Simulation summary

- BaSnCuSe$_3$ (P2$_1$/m), under biaxial strain of +1% in the (010) plane: DFT-PBEsol density of states within about 0.4 eV of the Fermi energy 0.453 states/eV per atom, total energy per atom referenced to zero strain 1.094 meV atom⁻¹, average in-plane stress (tensile positive) 0.546 GPa
- FeZn$_{13}$ (C2/m): SCAN density of states within about 0.4 eV of the Fermi energy 0.264 states/eV per atom
- Sc$_2$Mo$_2$BC$_2$ (P1): OFR2 density of states within about 0.4 eV of the Fermi energy 0.480 states/eV per atom
- TiPt3Se6Te2 (P3m1): r²SCAN+D3(BJ) density of states within about 0.4 eV of the Fermi energy 0.324 states/eV per atom, spin polarization P close to the Fermi level 18.19 %, highest spin magnetic moment among all atomic sites 0.200 μB
- W$_2$MoCo$_2$Ni$_7$ (C2/m), (010) in-plane biaxial strain of -4.5%, no out-of-plane cell relaxation: DFT-PBEsol density of states within about 0.4 eV of the Fermi energy 0.931 states/eV per atom, total energy per atom referenced to zero strain 100.5 meV atom⁻¹, average in-plane stress (tensile positive) -34.76 GPa
- Ru$_4$Cu$_5$Al$_3$ (P3m1): r²SCAN+rVV10 density of states within about 0.4 eV of the Fermi energy 0.627 states/eV per atom
- LaCe$_2$Sn$_3$Bi$_6$ (C2/m), +3% [010] uniaxial strain, lateral dimensions fixed: HISS density of states within about 0.4 eV of the Fermi energy 0.718 states/eV per atom
- Pd3Co2 (Cmmm), spins parallel: DFT-HSE06 density of states within about 0.4 eV of the Fermi energy 0.362 states/eV per atom, spin polarization P close to the Fermi level -40.04 %, highest spin magnetic moment among all atomic sites 2.299 μB
- LaY$_5$Bi$_6$ (C2/m), -2.4% [100] uniaxial strain, lateral dimensions fixed: DFT-r2SCAN density of states within about 0.4 eV of the Fermi energy 0.127 states/eV per atom, total energy per atom referenced to zero strain 6.326 meV atom⁻¹, longitudinal stress in uniaxial tension (+) or compression (−) -2.601 GPa
- C₁₂H₁₂Cl₄AgN₂ (P-1): DFT-r2SCAN (remark: doubtful: a missing or small moment may come from starting with too little spin, or none) density of states within about 0.4 eV of the Fermi energy 0.082 states/eV per atom
- Au$_4$Sn$_2$BiSb (P2): DFT-r2SCAN density of states within about 0.4 eV of the Fermi energy 0.445 states/eV per atom
- LaSc5SiSe3S2 (Cm): DFT-r2SCAN density of states within about 0.4 eV of the Fermi energy 0.460 states/eV per atom
- NiVO$_4$ (C2/m), uniaxial strain ε = +1.5% along [010]: r²SCAN+rVV10 density of states within about 0.4 eV of the Fermi energy 0.199 states/eV per atom, spin polarization P close to the Fermi level 95.75 %, highest spin magnetic moment among all atomic sites 0.932 μB
- Cu$_4$AlInS$_6$ (Cm): DFT (LDA) density of states within about 0.4 eV of the Fermi energy 0.505 states/eV per atom
- Hf$_{10}$PdPt (C2/m), in the unit cell of Ti$_{10}$PdPt: DFT-r2SCAN density of states within about 0.4 eV of the Fermi energy 0.780 states/eV per atom
- VSe (Pnma): DFT-PBEsol density of states within about 0.4 eV of the Fermi energy 0.896 states/eV per atom